Computed values

Within r2SCAN, RbNaHgSnTe4 [C2] is found to have a calculated least direct gap of 1.30 eV.
Within r²SCAN+U, MnGaV₂O₈ [P-1] is found to have a formation energy of -2.21 eV per atom.
AgMg₄V₃O₁₂ [I-42d] was studied in r2SCAN, where its formation energy equals -2.62 eV per atom.
Within r²SCAN+U, LiLuMo3O8 [P63mc] is found to have a magnetic moment of 0.00 μB per atom.
Mn5Sc2S8 [I-4m2] was studied in HSE06, where its calculated band gap equals 2.99 eV.
Ca3Sc4O8 [R-3m] was studied in r2SCAN, where its mean absorption of a small sphere in water from 700 to 1350 nm equals 45.3 μm² per μm³ and its mean absorption of a small sphere in water from 400 to 700 nm equals 7.4 μm² per μm³.
Within r²SCAN+rVV10, Be₂ClF₇ [Cc] is found to have a magnetic moment of 0.00 μB per atom.
Within Boltzmann equation in PET-MAD, on a structure that the potential relaxed and DFT didn't, Mg₂SiO₄ [Fd-3m] (temperature: 300) is found to have a mean lattice thermal conductivity at 300 K by the Boltzmann equation in a learned potential of 30.17 W/(m K), a lattice thermal conductivity in its best direction at 300 K by the Boltzmann equation in a learned potential of 30.17 W/(m K), a lattice thermal conductivity in its worst direction at 300 K by the Boltzmann equation in a learned potential of 30.17 W/(m K), a ratio of the best direction's lattice thermal conductivity to the worst's at 300 K by the Boltzmann equation in a learned potential of 1.00, a mean lattice thermal conductivity with one isotope of each element at 300 K by the Boltzmann equation in a learned potential of 31.05 W/(m K) and a mean width of the phonons, as a share of their frequency, at 300 K by the Boltzmann equation in a learned potential of 0.84 %. As measured, Mg2SiO4 (forsterite, Pnma) has a thermal conductivity of 5.12 W/(m K).
Within a model fitted to full electron-phonon transport (PBEsol, on bands fitted to HSE06's, with spin-orbit coupling), CdBeTe₂ [P-4m2] (carriers: holes) is found to have a best power factor with holes, as a mean over directions, by a model fitted to full matrix elements of 6.7 μW/(cm K²).
LiMgCoB6 [Pmma] (spin-orbit: if heavy) was studied in r²SCAN with the coupling to phonons, where its Sommerfeld coefficient γ in r2SCAN, with any correction for spin-orbit coupling equals 5.97 mJ/(mol K²).
Hg3S2O7 [P2/c] (no spin) was studied in rev-vdW-DF2, where its formation energy equals -0.96 eV per atom.
Y3BiTe2 [Immm] was studied in r²SCAN+rVV10, where its formation energy equals -1.43 eV per atom.